Task: estimate the MS0 result for the (11-20) surface of Mg2Zn3STe4 (R3m) (4.3 Å film).
Answer: ionization potential 5.7 eV

Task: estimate the PET-OMat-S (machine-learned potential) result for rhombohedral Cu₃Al₄ (R3m).
Answer: elastic constant C44 37.83 GPa, Hill-averaged Poisson ratio 0.349, longitudinal sound velocity vl (polycrystalline) 5.525 km/s, transverse elastic wave velocity in the polycrystal 2.657 km/s and θD^el 368.2 K

Q: What does HSE06 give for a (0 1 0)-oriented surface of orthorhombic GdSeO₃Cl (Pnma) (7.0 Å film)?
A: The ionization potential is 8.1 eV.

Task: estimate the BLYP result for a (1 1 0)-oriented surface of tetragonal Sc₄AgZn (P4/mmm) (9.2 Å film) (remark: doubtful: it includes the strain energy of another functional's geometry).
Answer: γ_surf 0.7 J/m2

Q: What does PET-OMat-S (machine-learned potential) give for perovskite SrIrO₃?
A: The volume per atom is 13 Å³ per atom.

Q: What does HSE06 give for a (0 1 0)-oriented surface of orthorhombic Fe₃Al₂ (Fdd2) (9.2 Å film) (remark: doubtful: it includes the strain energy of another functional's geometry)?
A: The γ_surf is 1.9 J/m2.

Q: What does PBEsol give for wolframite-type zinc tungstate (remark: doubtful)?
A: The hole eff. mass (directional harmonic avg.) is 1.558 m_0.

Task: estimate the r2SCAN result for V substituting for Nb in Nb3Au (Pm-3n) (8.33% V).
Answer: a-axis lattice constant 5.196 angstrom, ⟨d⟩ from the doped site to its 14 NNs 3.004 angstrom and lattice volume change on a per-atom basis -1.206 %

Task: estimate the rMS-RPBEl result for the (11-20) surface of MoAs (P-6m2) (6.6 Å film).
Answer: workfunction 4.4 eV

Q: What does mBEEF give for cubic Hf₂Ir₆B (Fm3̄m)?
A: The E_form is -0.9 eV per atom.

Task: estimate the SevenNet-l3i5 (machine-learned potential) result for tetragonal PdAuCu₄Al₆ (I4/mmm).
Answer: E_form -0.3 eV per atom

Task: estimate the LDA result for rhombohedral Ti₂Pt₂GeSi (R3m).
Answer: E_form -0.9 eV per atom

Q: What does r²SCAN+SOC give for a neutral Nᵢ center in monoclinic HfTi₅V₂N₄ (Pm) (36-atom cell)?
A: The density of electronic states g(E) within roughly 0.4 eV on either side of the Fermi level is 0.518 states/eV per atom.

Task: estimate the vdW-DF-cx result for a neutral V_Cu center in tetragonal Rh₃CuAl₂ (P4/mmm) (24-atom cell).
Answer: density of electronic states g(E) within roughly 0.4 eV on either side of the Fermi level 0.663 states/eV per atom

Q: What does rev-vdW-DF2 give for an I_S center (next to 4 Cu) in trigonal NaCu₄S₄ (P3̄m1) (25% I)?
A: The density of electronic states g(E) within roughly 0.4 eV on either side of the Fermi level is 0.358 states/eV per atom.

Q: What does AM05 give for a (1 0 0)-oriented surface of tetragonal SrMgZnGe₂ (I4̄m2) (8.8 Å film) (remark: doubtful: it includes the strain energy of another functional's geometry)?
A: The γ_surf is 1.0 J/m2.

Task: estimate the PET-OMat-S (machine-learned potential) result for a La_Ti center in cubic TiCr₂ (Fd3̄m) (1 in 8).
Answer: substitution energy 3.2 eV

Task: estimate the HLE17 result for a (101̄0)-oriented surface of trigonal GaAl₅ (P3̄m1) (9.9 Å film).
Answer: workfunction 4.8 eV

Task: estimate the N12 result for rhombohedral Ti₃Cu₂AgS₈ (R3̄m).
Answer: calculated E_gap 0.0 eV

Task: estimate the HSE06+D3 result for a 2D slab of rhombohedral CaZnAsCl (R3̄m) (1 layer).
Answer: cleavage energy Ecl 0.2 J/m2

Q: What does r²SCAN+rVV10+SOC give for hexagonal HfTiTe₂ (P6̄2m)?
A: The E_mix (ref. TiTe and HfTe, both P6̄m2) is 16.04 meV atom⁻¹.

Q: What does PBEsol give for V substituting for Y in YB4 (P4/mbm) (1 in 8)?
A: The a-axis lattice constant is 7.038 angstrom, the c is 3.976 angstrom and the lattice volume change on a per-atom basis is -1.067 %.

Q: What does HISS give for a slab model of the (112̄0) surface of BaRhTeO₆ (about 8 Å thick (on the ordered crystal's own axes), with Se for the outermost O)?
A: The maximum spin magnetic moment on a single atom is 0.497 Bohr magnetons.

Task: estimate the HSE06 result for a (112̄0)-oriented surface of hexagonal AlB₂ (aluminum diboride) (P6/mmm) (9.0 Å film).
Answer: density of electronic states g(E) within roughly 0.2 eV on either side of the Fermi level 0.165 states/eV per atom

Task: estimate the r2SCAN result for a Pb_Ga center in tetragonal In₃GaN₄ (P4̄m2) (1 in 8).
Answer: a-axis lattice constant 3.456 angstrom, c 9.848 angstrom, ⟨d⟩ from the doped site to its 4 NNs 2.278 angstrom and lattice volume change on a per-atom basis 1.716 %

Task: estimate the PET-OMat-S (machine-learned potential) result for an Au_Nb center in Nb₂AlC MAX phase (1 in 16).
Answer: substitution energy 2.6 eV

Task: estimate the r²SCAN+SOC result for a (0 0 1)-oriented surface of orthorhombic Au₆CuAl₂ (Fmmm) (6.2 Å film) (remark: doubtful: it includes the strain energy of another functional's geometry).
Answer: γ_surf 1.1 J/m2

Task: estimate the rev-vdW-DF2 result for a neutral Fᵢ center in trigonal HfTe₂ (hafnium ditelluride) (P3̄m1) (under -2.4% of biaxial strain in the (0001) plane, 27-atom cell).
Answer: max. displacement of host atoms 0.286 angstrom

Q: What does r²SCAN+D3(BJ)-ATM give for the (100) surface of Zn6S5Te (C2) (5.8 Å film)?
A: The electron affinity (EA) is 3.5 eV.

Q: What does optB88-vdW give for a neutral Se interstitial in Y8PSe4S3 (R-3m) (32-atom cell)?
A: The density of electronic states g(E) within roughly 0.4 eV on either side of the Fermi level is 0.363 states/eV per atom.

Q: What does LDA give for the (11-20) surface of SrGe2 (R-3m) (4.1 Å film)?
A: The calculated E_gap is 0.0 eV.

Q: What does MACE-MPA-0 (machine-learned potential) give for a neutral Ni_Co center in tetragonal CoPd₂Ni₂ (I4/mmm) (25-atom cell, from the pure elements)?
A: The formation energy is -0.1 eV.